Simulation summary

LaNiO<sub>3</sub> (C2/m) by r²SCAN+rVV10 → formation enthalpy -2.17 eV atom⁻¹
NiSbAs (Pmn2<sub>1</sub>) by r2SCAN → modulus of rigidity (G) 55 GPa, modulus of elasticity 140 GPa
monoclinic TiO by r²SCAN+U → crystallographic density D<sub>x</sub> 4.77 g/cc, energy relative to competing phases 19 meV per atom [experiment: density = 4.93 g/cm³ (α, monoclinic, theoretical density)]
RbFe<sub>2</sub>Br<sub>7</sub> (C2) by r²SCAN with spin-orbit coupling in second variation → magnetic anisotropy energy density K calculated with the r²SCAN functional 0.04 MJ/m³, E<sub>MAE</sub>/magnetic atom (r2SCAN) 0.043 meV, orbital magnetic moment of the most magnetic atom (r2SCAN) 0.057 Bohr magnetons
CoRh<sub>2</sub>Se<sub>4</sub> (C2/m) by r²SCAN+rVV10 → crystallographic density D<sub>x</sub> 7.54 g/cc, energy relative to competing phases 17 meV per atom, cohesive energy per atom 4.36 eV atom⁻¹, DOS at the Fermi level 0.04 per eV per atom
CsRuO3 (P63/mmc) by r2SCAN → formation enthalpy -1.28 eV atom⁻¹
Hf<sub>2</sub>TeS<sub>3</sub> (P3m1) by r²SCAN, from the Fermi surface → average unscreened plasma frequency 1.92 eV
NbFe4Si2 (P42/mnm) by r2SCAN → average volume per atom 12.7 Å3/atom
KAg<sub>4</sub>F<sub>3</sub> (P-3m1) by r2SCAN → average volume per atom 18.4 Å3/atom
KCrO<sub>2</sub> (R-3m) by HSE06 → HSE06 band gap reduction on ferromagnetic spin alignment 0.66 eV, HSE06 band gap in the ferromagnetic state 4.13 eV
SrCaGa<sub>4</sub>H<sub>4</sub> (P-3m1) by r2SCAN → crystallographic density D<sub>x</sub> 4.56 g/cc, cohesive energy per atom 2.94 eV atom⁻¹, DOS at the Fermi level 0.04 per eV per atom
Sr2(SO4)2·H2O (P3121) by DD-r²SCANH with spin-orbit coupling → computed band-gap energy 10.16 eV
MoPtSi (Pnma) by r2SCAN → total magnetic moment per atom 0.00 μB per atom
BaMgTe<sub>2</sub> (P2<sub>1</sub>/c) by r²SCAN+rVV10 → average volume per atom 36.8 Å3/atom
Ba<sub>2</sub>AuI<sub>5</sub> (C2/m) by HSE06 → average volume per atom 50.7 Å3/atom
CsSnIO<sub>6</sub> (P312) by r2SCAN → crystallographic density D<sub>x</sub> 4.74 g/cc, energy relative to competing phases 45 meV per atom, cohesive energy per atom 3.62 eV atom⁻¹
BaIrP (P213) by r2SCAN → crystallographic density D<sub>x</sub> 8.71 g/cc, cohesive energy per atom 5.27 eV atom⁻¹, DOS at the Fermi level 0.28 per eV per atom
α-WO<sub>3</sub> (P4/ncc) by HSE06 → computed band-gap energy 2.40 eV [experiment: WO3 (phase not stated): band gap = 2.8 eV (indirect, approximate)]
K2Lu2CuO5 (P-3m1) by r²SCAN+rVV10 → computed band-gap energy 0.00 eV
MgIn2S4 (I-4) by r2SCAN → crystallographic density D<sub>x</sub> 3.55 g/cc, energy relative to competing phases 40 meV per atom, cohesive energy per atom 3.62 eV atom⁻¹ [experiment: MgIn2S4 (spinel, Fd-3m): density = 4.132 g/cm³ (X-ray density)]
Ag<sub>3</sub>F<sub>8</sub> (P-1) by r2SCAN → largest local moment 0.53 Bohr magnetons, J<sub>s</sub> 0.00 T, energetic preference for ferromagnetism over the lowest-lying alternative ordering -7 meV per magnetic atom
Cu<sub>2</sub>BeSiTe<sub>4</sub> (P-42m) by r2SCAN → formation enthalpy -0.18 eV atom⁻¹
CdTe (P6<sub>4</sub>22) by HSE06 → computed band-gap energy 0.85 eV [experiment: CdTe (cubic, F-43m): band gap = 1.45 eV]
KNa<sub>2</sub>Zn<sub>3</sub>P<sub>3</sub> (P6<sub>3</sub>/mmc) by HSE06 → computed band-gap energy 1.83 eV
double perovskite Cs<sub>2</sub>BiInCl<sub>6</sub> by HSEsol → computed E<sub>g</sub>^dir 1.54 eV, crystallographic density D<sub>x</sub> 3.73 g/cc, energy relative to competing phases 92 meV per atom
NiMnFeO<sub>4</sub> (Imma) by r²SCAN+U → computed E<sub>g</sub>^dir 0.59 eV
K<sub>3</sub>Ag<sub>2</sub>O<sub>4</sub> (Cmcm) by r2SCAN → total magnetic moment per atom 0.00 μB per atom
V<sub>5</sub>O<sub>4</sub>F<sub>2</sub> (P-3m1), transition: Néel by r²SCAN+U+rVV10 fit to orders → Néel temperature in the mean-field approximation from a fit to the energies of magnetic configurations 1086 K, Curie-Weiss temperature from energy mapping -1880 K, magnon bandwidth W from a fit to the energies of magnetic configurations 222 meV
Cs<sub>2</sub>RbYF<sub>6</sub> (P-1) by r2SCAN → crystallographic density D<sub>x</sub> 3.69 g/cc, energy relative to competing phases 22 meV per atom, cohesive energy per atom 4.70 eV atom⁻¹
Rb2Ni3Se4 (Fmmm) by HSE06 → computed E<sub>g</sub>^dir 2.07 eV
Ba<sub>3</sub>Ca<sub>3</sub>TlBi<sub>2</sub> (P-62m), element: F by r²SCAN+rVV10 → computed energy gap E<sub>g</sub> of the fluorine-filled host 0.00 eV
KAg<sub>4</sub>I<sub>5</sub> (P3m1) by HSEsol → total magnetic moment per atom 0.00 μB per atom